Relaxed structures from a DFT study of these cases:
- solid Gd(bipy)(S2CNEt2)3; molecular crystal
- gaseous Gd(bipy)(S2CNEt2)3

They can include metastable forms, forms that only their symmetry keeps from distorting, and reference structures, such as a clean host or a free molecule. Many lattices were held, and may come from another functional.

The crystal (GdC25H38N5S6), relaxed in rev-vdW-DF2 with the lattice free:
{"group": "P2_1/c", "cell": {"a": 17.261, "b": 10.511, "c": 17.168, "beta": 97.21}, "sites": [["C", "4e", 0.0004, 0.6131, 0.8682], ["C", "4e", 0.0195, 0.6709, 0.7915], ["C", "4e", 0.0302, 0.1921, 0.9597], ["C", "4e", 0.0617, 0.2496, 0.3979], ["C", "4e", 0.0814, 0.145, 0.0222], ["C", "4e", 0.1353, 0.5899, 0.2611], ["C", "4e", 0.1359, 0.6916, 0.3244], ["C", "4e", 0.1425, 0.2427, 0.4001], ["C", "4e", 0.1489, 0.6009, 0.7603], ["C", "4e", 0.1507, 0.5205, 0.038], ["C", "4e", 0.1902, 0.2078, 0.9651], ["C", "4e", 0.2033, 0.5856, 0.9852], ["C", "4e", 0.2701, 0.7339, 0.5568], ["C", "4e", 0.2764, 0.2088, 0.9688], ["C", "4e", 0.3148, 0.2215, 0.4154], ["C", "4e", 0.3433, 0.5687, 0.0404], ["C", "4e", 0.348, 0.2139, 0.7225], ["C", "4e", 0.3496, 0.5537, 0.3353], ["C", "4e", 0.3596, 0.5175, 0.251], ["C", "4e", 0.3884, 0.5845, 0.9702], ["C", "4e", 0.3945, 0.1264, 0.0268], ["C", "4e", 0.3956, 0.2299, 0.4192], ["C", "4e", 0.4364, 0.1905, 0.9747], ["C", "4e", 0.4774, 0.1208, 0.7613], ["C", "4e", 0.4842, 0.6157, 0.8138], ["Gd", "4e", 0.2496, 0.0467, 0.138], ["H", "4e", 0.0028, 0.1104, 0.7586], ["H", "4e", 0.0077, 0.2344, 0.2173], ["H", "4e", 0.0231, 0.5153, 0.8753], ["H", "4e", 0.0239, 0.2104, 0.348], ["H", "4e", 0.026, 0.6693, 0.9192], ["H", "4e", 0.0329, 0.6834, 0.5404], ["H", "4e", 0.0593, 0.0977, 0.0718], ["H", "4e", 0.0633, 0.1105, 0.6314], ["H", "4e", 0.0755, 0.5734, 0.2322], ["H", "4e", 0.1001, 0.6624, 0.3701], ["H", "4e", 0.1018, 0.0273, 0.5022], ["H", "4e", 0.1265, 0.5913, 0.0756], ["H", "4e", 0.158, 0.001, 0.7868], ["H", "4e", 0.1673, 0.2007, 0.3505], ["H", "4e", 0.1709, 0.6594, 0.9494], ["H", "4e", 0.1724, 0.6192, 0.2165], ["H", "4e", 0.1833, 0.051, 0.576], ["H", "4e", 0.1955, 0.708, 0.3533], ["H", "4e", 0.2254, 0.5173, 0.9446], ["H", "4e", 0.2825, 0.1615, 0.3705], ["H", "4e", 0.3034, 0.5222, 0.2131], ["H", "4e", 0.3068, 0.0089, 0.8588], ["H", "4e", 0.3259, 0.0313, 0.5478], ["H", "4e", 0.3285, 0.6525, 0.3364], ["H", "4e", 0.3529, 0.5566, 0.915], ["H", "4e", 0.3788, 0.5991, 0.0948], ["H", "4e", 0.4001, 0.5844, 0.2274], ["H", "4e", 0.4053, 0.5472, 0.3743], ["H", "4e", 0.4056, 0.6846, 0.9646], ["H", "4e", 0.4202, 0.6219, 0.7997], ["H", "4e", 0.4239, 0.0643, 0.0721], ["H", "4e", 0.4254, 0.1758, 0.3774], ["H", "4e", 0.4414, 0.5253, 0.9775], ["H", "4e", 0.493, 0.2096, 0.7933], ["H", "4e", 0.4955, 0.1955, 0.6474], ["H", "4e", 0.4972, 0.0408, 0.8003], ["H", "4e", 0.4979, 0.5255, 0.8454], ["H", "4e", 0.4996, 0.1778, 0.9777], ["N", "4e", 0.1038, 0.6874, 0.7912], ["N", "4e", 0.1596, 0.1528, 0.026], ["N", "4e", 0.2717, 0.6455, 0.0305], ["N", "4e", 0.3167, 0.1362, 0.0254], ["N", "4e", 0.3919, 0.1114, 0.7449], ["S", "4e", 0.1083, 0.0333, 0.2128], ["S", "4e", 0.1849, 0.6467, 0.5398], ["S", "4e", 0.2479, 0.623, 0.7653], ["S", "4e", 0.2482, 0.202, 0.6977], ["S", "4e", 0.3515, 0.6638, 0.6075], ["S", "4e", 0.391, 0.1381, 0.2199]]}

A free molecule (25 C, 1 Gd, 38 H, 5 N and 6 S atoms), relaxed in rev-vdW-DF2:
75
pbc="F F F"
H -4.878 -3.914 -2.116
H -1.911 -4.794 4.09
H -4.253 -1.794 -3.336
H 0.098 -3.341 4.572
H -3.74 -4.438 0.026
H -3.132 -4.467 1.955
H -2.479 -0.33 -2.343
H 0.774 -1.64 2.864
H 5.459 0.085 0.791
H 6.284 1.624 1.169
H 6.599 0.179 2.163
H 2.022 3.785 2.999
H 3.268 5.064 3.01
H 3.5 3.59 3.985
H -0.889 -2.758 -5.981
H -0.53 -1.231 -6.827
H -1.22 -1.193 -5.182
H 3.273 -3.622 -4.768
H 2.929 -5.195 -4.006
H 3.148 -3.744 -2.99
H -4.26 3.832 -0.575
H -4.066 5.606 -0.543
H -4.705 4.756 0.888
H -0.54 3.092 3.405
H -1.436 4.054 4.618
H -0.855 4.825 3.118
H 4.207 0.184 2.95
H 5.02 1.71 3.378
H 3.367 3.697 0.897
H 4.869 3.52 1.839
H 1.597 -2.21 -5.918
H 1.219 -0.675 -5.099
H 0.808 -4.226 -4.943
H 0.723 -4.321 -3.166
H -1.852 4.432 -0.264
H -2.257 5.384 1.187
H -2.989 2.594 3.284
H -3.344 4.313 2.987
S 2.431 -0.464 1.243
S 1.362 2.184 0.452
S 0.369 -0.067 -2.786
S 0.818 -2.605 -1.295
S -1.839 0.764 1.935
S -1.802 1.944 -0.793
C -4.122 -3.236 -1.716
C -1.572 -4.045 3.373
C -3.776 -2.07 -2.395
C -0.465 -3.245 3.644
C -3.488 -3.525 -0.512
C -2.25 -3.867 2.172
C 2.568 1.259 1.243
C 0.729 -1.754 -2.784
C -2.066 2.124 0.893
C -2.792 -1.25 -1.848
C -0.086 -2.295 2.698
C -2.51 -2.651 -0.019
C -1.809 -2.897 1.261
N 3.622 1.856 1.846
N 0.938 -2.401 -3.956
N -2.411 3.324 1.413
N -2.16 -1.536 -0.699
N -0.733 -2.119 1.534
C 5.822 0.726 1.607
C 3.104 3.975 3.033
C -0.525 -1.728 -5.845
C 2.739 -4.113 -3.941
C -3.984 4.687 0.058
C -1.274 3.899 3.54
C 4.666 1.092 2.536
C 3.786 3.313 1.837
C 0.88 -1.71 -5.247
C 1.238 -3.835 -4.007
C -2.557 4.518 0.575
C -2.587 3.522 2.855
Gd -0.091 -0.209 -0.027

A free molecule (25 C, 1 Gd, 38 H, 5 N and 6 S atoms), relaxed in rev-vdW-DF2:
75
pbc="F F F"
H 5.702 1.835 -2.895
H 1.919 -3.446 -5.3
H 5.07 2.665 -0.595
H -0.296 -3.841 -4.148
H 4.277 0.115 -3.976
H 3.4 -1.651 -4.439
H 2.99 1.758 0.465
H -0.906 -2.387 -2.209
H -4.795 0.504 2.729
H -6.174 -0.547 2.299
H -5.545 -0.541 3.966
H -3.173 -3.783 -0.309
H -4.839 -4.378 -0.566
H -4.167 -4.297 1.083
H 2.581 -2.596 5.491
H 2.183 -1.078 6.337
H 2.98 -1.024 4.742
H -1.566 -3.271 4.027
H -1.289 -4.838 3.219
H -1.356 -3.331 2.254
H 2.625 6.521 -0.167
H 2.953 5.742 -1.736
H 2.76 4.744 -0.265
H -1.596 4.337 -3.622
H -0.843 5.353 -4.882
H -1.182 6.039 -3.272
H -3.358 -1.492 3.158
H -4.711 -2.582 2.756
H -4.722 -1.868 -0.75
H -5.742 -2.352 0.627
H 0.11 -2.022 5.282
H 0.55 -0.478 4.51
H 0.84 -4.039 4.305
H 1.011 -4.102 2.534
H 0.363 5.408 -0.079
H 0.512 6.443 -1.52
H 0.826 3.764 -3.869
H 1.28 5.456 -3.538
S -2.42 -0.822 -0.972
S -1.841 0.027 1.806
S 1.562 0.15 2.252
S 1.049 -2.333 0.696
S -0.116 1.875 -2.456
S 0.356 2.894 0.3
C 4.816 1.455 -2.382
C 1.604 -2.832 -4.454
C 4.468 1.92 -1.117
C 0.384 -3.053 -3.822
C 4.02 0.486 -2.985
C 2.428 -1.818 -3.977
C -2.821 -0.847 0.709
C 1.161 -1.52 2.219
C 0.289 3.169 -1.399
C 3.312 1.419 -0.521
C 0.039 -2.246 -2.741
C 2.879 0.019 -2.319
C 2.015 -1.039 -2.888
N -3.888 -1.56 1.141
N 0.884 -2.187 3.361
N 0.559 4.399 -1.899
N 2.521 0.509 -1.11
N 0.823 -1.256 -2.28
C -5.258 -0.477 2.905
C -4.192 -3.792 0.105
C 2.237 -1.56 5.349
C -1.024 -3.769 3.207
C 2.401 5.641 -0.789
C -0.858 5.131 -3.804
C -4.272 -1.59 2.556
C -4.713 -2.361 0.232
C 0.872 -1.517 4.666
C 0.487 -3.599 3.358
C 0.896 5.532 -1.032
C 0.524 4.678 -3.338
Gd 0.148 0.137 -0.226
